According to r²SCAN on HSE06 geometries, Zr on Al's site next to interstitial H in wurtzite AlN (space group P63mc) (charge +1, spin 1/2, about Cs symmetry, nucleus: N with 3 Al at 1.90 to 1.92 Å and 1 Zr at 2.09 Å, 2.19 Å from the atom with the most spin) (remark: this charge is never the stable one) has a quadrupolar coupling constant C<sub>Q</sub> for nitrogen-14 of -0.76 MHz and a net unpaired spin inside the atomic Voronoi polyhedron of 0.050 electrons. According to DD-PBE0 on HSE06 geometries, N-site P next to N-site F in wurtzite GaN (space group P6<sub>3</sub>mc, hexagonal) (charge +1, spin 1/2, about C1 symmetry, nucleus: N with 4 Ga at 1.92 to 1.96 Å, 3.43 Å from the atom with the most spin, mean of 2 alike) (remark: this charge is never the stable one; the sign means little, as η is near 1) has a quadrupolar coupling constant C<sub>Q</sub> for nitrogen-14 of 0.32 MHz.